We ran LAK on r2SCAN geometries on Ge (Fd-3m) with In on 1.85% of the Ge sites (8.1×10²⁰ cm⁻³) (periodic array of neutral dopants, at the undoped r2SCAN lattice, no spin-orbit coupling, conduction band edge taken at L) (remark: the same calculation in HSE06 missed its lab check) and found that its rise of the absorption edge is 0.528 eV, its optical effective mass of the holes is 0.306 m_e and its unscreened plasma energy is 1.91 eV.
We ran HSE06 on r2SCAN geometries on the F-43m phase of InAs with Mg-for-In substitution at 6.25% of the In positions (doping level 1.1×10²¹ cm⁻³) (periodic array of neutral dopants, at the undoped r2SCAN+rVV10 lattice, no spin-orbit coupling) (remark: this method missed its lab check) and found that its rise of the absorption edge (undoped host with as many holes in rigid bands) is 0.592 eV, its optical effective mass (undoped host with as many holes in rigid bands) is 0.477 m_e and its unscreened plasma energy (undoped host with as many holes in rigid bands) is 1.79 eV.